Simulation summary

| compound | space group | theory | electronic specific heat coefficient γ [mJ/(mol K²)] |
|---|---|---|---|
| Li2ZnB2 | R-3m | PBEsol with the coupling to phonons | 6.59 |
| Na₂PdH₄ | I4/mmm | PBEsol with the coupling to phonons | 2.42 |